Simulation summary

When the (010) surface of La2GaAl2As (space group Imm2) (8.7 Å film) is calculated with r2SCAN, the vacuum work function is 3.2 eV.